At the DD-RSH-CAM level, interstitial Al in 3R-InSe (remark: a lower state may be missing; a further charge may be stable; a charge may not be stable; the guest may have taken a host atom's site; this method missed its lab check) shows a highest stable charge of 1 e. At the ωB97M-V//r²SCAN+rVV10 level, HBr adsorbate on a fluorinated wurtzite-type ZnO(101̄0) slab, 11.9 F atoms/nm² (molecular adsorption, coverage 0.75 nm⁻²) (remark: not checked against measurements; the surface is metastable, as it has a lower form; at best metastable, as a reacted form is lower in r2SCAN+rVV10) shows an adsorption energy (negative if bound) of -0.37 eV.